First-principles data

| compound | system | method | new zirconium–bromine bond length in the product [Å] |
|---|---|---|---|
| OH-covered m-ZrO2(-111) with 4.5 nm⁻² bridge-bonded OH | etch step *Zr + *OH + HBr(g) → *Zr-Br + H2O(g) (HBr turning OH into H2O), 1.33 nm² cell | r²SCAN+rVV10 | 3.36 |